Computed values

Zn at the Σ5 (210)[001] symmetric tilt grain boundary in fcc Rh, substituting for Rh, 1.24 solute atoms per nm²; r2SCAN; d_min(Zn-Rh) 2.38 angstrom; QTAIM (Bader) atomic charge of the Zn solute 0.45 e; expansion normal to the boundary relative to the clean boundary -0.02 angstrom